r²SCAN run on (110) Rh5VMg2B2 surface [P4/mbm], top layer a half layer of Rh, then Mg2Rh2B2 finished: work function = 4.18 eV